We ran r2SCAN on the Σ5 (430)/(100)[001] asymmetric tilt grain boundary in rock-salt MgO (remark: from thin grains and few k-points, so it can be tenths of an eV off; the two grains' band edges are offset, which narrows the gap) and found that its calculated band gap Eg is 4.15 eV.

We ran harmonic transition-state theory on r2SCAN+rVV10//rev-vdW-DF2 on SiClF3* dissociation to SiClF2* + F* on Si-terminated IrSi(011) (cell axes ordered b < a < c) (remark: the same calculation in rev-vdW-DF2 missed its lab check on barriers) and found that its log10(kf/s⁻¹) at 200 °C is 5.6, its log10(kf/s⁻¹) at 300 °C is 6.7, its log10(kf/s⁻¹) at 400 °C is 7.5, its log10 of the reverse rate constant in s⁻¹ at 300 °C, per site at unit coverages is -7.1 and its log10 of the reaction probability per incident gas molecule at 300 °C is -5.8.